{"compound": "CaAl2S4", "space_group": "R-3m", "system": "(0001) surface", "method": "r2SCAN+rVV10", "valence band maximum below the vacuum level [eV]": 5.63}
{"compound": "InZr4Se8", "space_group": "R-3m", "method": "r2SCAN+rVV10", "cell volume per atom [Å³ per atom]": 27.6}
{"compound": "double perovskite Ba2NiMoO6", "system": "temperature: 300, grain: 20", "method": "Boltzmann equation in r2SCAN+U", "average frequency-normalised phonon broadening at room temperature from r2SCAN+U Boltzmann transport calculations [%]": 1.49, "proportion of κ_lat due to intermode phonon tunnelling at room temperature (Boltzmann transport, r²SCAN+U) [%]": 4.72}
{"compound": "MgAl2GeN4", "space_group": "Pmn21", "method": "r2SCAN+rVV10", "magnetic moment per atom [Bohr magnetons per atom]": 0.00}